Simulation summary

With DFT (r2SCAN), we obtain for the Ni-Ta-Al compound Ni2TaAl [Fm-3m] a width of the spectral range with hyperbolic behavior of 0.00 eV, a C* (CIE L*C*h) of 7, a color coordinate L* of 73.4, a red–green coordinate a* of -6, a CIELAB b* of 4 and a lowest plasma energy Ep over electric-field directions of 4.20 eV.
With DFT (r2SCAN), we obtain for the (131) surface of titanium tungsten germanide TiW2Ge6 [C222] an E_surf of 1.22 J/m2.